First-principles data

When Mg₂CdZnSe₄ [I-42m, No. 121] is calculated with GW (G₀W₀@r2SCAN), the calculated minimum direct energy gap is 3.30 eV, the QP weight at the VBM is 0.78, the Z_CBM is 0.81, the calculated E_gap with SO coupling is 3.18 eV and the calculated SOC-corrected minimum direct gap is 3.18 eV. We ran hybrid DFT (HSE06) on Ag₂MgNiF₆ [Fm-3m, No. 225] and found that its calculated minimum direct energy gap is 3.77 eV.